DFT results

At the rev-vdW-DF2 level, IrH(ad) + H(ad) → Ir(ad) + H2(ad) on Ir(111) (remark: this method puts whole depositions too far uphill) shows a reaction energy (each species adsorbed separately) of 1.02 eV.